MnAl [Pm-3m] by DFT-LDA => magnetic moment 0.90 μB per atom
Ba2PtNiO6 [Fm-3m] by PBEsol+SOC => magnetic moment 0.35 μB per atom
VPt3Se6Te2 [P3m1], +2% uniaxial strain along [11-20], other dimensions held by rev-vdW-DF2 => magnetic moment 0.13 μB per atom
Li2FeGaF7 [Imma] by PBE+U => magnetic moment 0.00 μB per atom
NiRhPdGa [F-43m], +2% biaxial strain in the (001) plane, other dimensions held by DFT (PBEsol) => magnetic moment 0.21 μB per atom
TiAg [Pm-3m], on the lattice of TiRu by r2SCAN-L (remark: doubtful) => magnetic moment 0.53 μB per atom
CrCo3Sb4 [P-3m1], spins up-up-down by r2SCAN meta-GGA => magnetic moment 0.16 μB per atom
V3Cr3RhGa [R3], on the lattice of V3Mo3RhGa by optB86b-vdW (remark: doubtful) => magnetic moment 0.31 μB per atom
ScHf2Fe9 [R-3m], -4.5% uniaxial strain along [0001], other dimensions held by r2SCAN meta-GGA => magnetic moment 1.44 μB per atom
TaFeCo4 [F-43m], on the lattice of HfFeCo4 by DFT-LDA => magnetic moment 1.00 μB per atom
Sc2CrNi9 [P4/mmm], +0.5% uniaxial strain along [001] by PBEsol+SOC => magnetic moment 0.07 μB per atom
Cr3NbHf2N6 [P3m1], at 5 GPa by HSE06 hybrid DFT => magnetic moment 0.62 μB per atom
RuNiF6 [R-3] by MS-PBEl => magnetic moment 0.50 μB per atom
UCo3 [R-3m], +4.5% biaxial strain in the (0001) plane, other dimensions held by DFT (PBEsol) (remark: doubtful) => magnetic moment 0.12 μB per atom
Mn4FePtNi4 [P4mm], +1.6% biaxial strain in the (001) plane, other dimensions held by optB88-vdW => magnetic moment 1.97 μB per atom
Sc5FeTe4 [I4/m], at 0.5 GPa by DFT (PBEsol) => magnetic moment 0.05 μB per atom